DFT results

Q: What does dielectric-dependent r2SCAN hybrid on r2SCAN geometries give for interstitial Ta at the full screw dislocation core in cubic Si (Fd$\bar{3}$m, no. 227) (Burgers vector 1/2⟨110⟩, line along ⟨110⟩, core structure: glide set, reconstructed with a double period, one defect per 15.4 Å of line) (remark: the same calculation in r2SCAN missed its lab check)?
A: The defect–dislocation binding energy for q = 0, positive for attraction is 1.31 eV.

Q: What does DFT-r2SCAN give for Si-site Sn at the Si-core Frank partial dislocation of vacancy character in hexagonal SiC (P6$_{3}$mc, no. 186) (4H, 1/4[0001] Burgers vector, ⟨11-20⟩ line, (0001) fault, lowest core configuration found, one defect per 12.3 Å of dislocation line) (remark: this method missed its lab check in Si)?
A: The defect–dislocation binding energy for q = 0, positive for attraction is 1.38 eV.